Calculated properties

Calculations on cubic TiMg (space group Pm-3m) with r²SCAN+rVV10 (remark: doubtful: it includes the strain energy of another functional's geometry) yield a relative energy E_rel vs. the CuPt-type polymorph of 49.87 meV per atom.
Calculations on γ-TiCu with EAM (force field) yield a relative energy E_rel vs. the CuPt-type polymorph of -29.03 meV per atom.
With PET-OMat-S (machine-learned potential), we obtain for cubic HfNb (space group Pm-3m) a relative energy E_rel vs. the CuPt-type polymorph of -80.66 meV per atom.
With WC, we obtain for rhombohedral IrCu (space group R-3m) (started as C2/m) (remark: doubtful: it includes the strain energy of another functional's geometry) a relative energy E_rel vs. the CuPt-type polymorph of -10.11 meV per atom.
With LDA, we obtain for cubic RuRh (space group Pm-3m) (remark: doubtful: it includes the strain energy of another functional's geometry) a relative energy E_rel vs. the CuPt-type polymorph of 525.4 meV per atom.
With MEAM (force field), we obtain for cubic FeNi (space group Pm-3m) a relative energy E_rel vs. the CuPt-type polymorph of 19.59 meV per atom.
With SevenNet-0 (machine-learned potential), we obtain for cubic NiPt (space group Pm-3m) a relative energy E_rel vs. the CuPt-type polymorph of -27.34 meV per atom.
With GGA-PBE, we obtain for cubic NiCu (space group Pm-3m) (remark: doubtful: it includes the strain energy of another functional's geometry) a relative energy E_rel vs. the CuPt-type polymorph of 72.70 meV per atom.